DFT results

Compound; System; Functional; Remark; Core-level C 1s binding-energy shift (relative to C bonded to H, 2 C and Y in gaseous Y(EtCp)3, a mean over 12 such atoms) [eV]
SiO₂(101) (α-cristobalite, single SiOH: 4.9 nm⁻²); "C atom (bonded to H, 2 C and Y; one of 12 alike) of intact adsorbed Y(EtCp)3, coverage 0.61 per nm²"; HSE06 ΔSCF on r2SCAN+rVV10 geometries; not checked against measurements; -0.42